DFT results

Cs2K4I5Br (space group Amm2, No. 38) | HISS+SOC | calculated smallest direct gap 4.835 eV | hole mass (harmonic mean over directions) 1.016 m_e
TiAu4 (space group I4/m, No. 87), (001) plane strained biaxially by +1% | optPBE-vdW | energy relative to the unstrained cell 0.685 meV/atom | mean in-plane stress, positive in tension 0.679 GPa